Simulation summary

formula	case	method	remark	binding energy to the surface (negative if bound) [eV]
HfCl4 adsorbed on α-cristobalite SiO2(101) with 4.9 F per nm²	coverage 0.61 per nm², intact	HSE06-D3//r²SCAN+rVV10	not checked against measurements	-0.50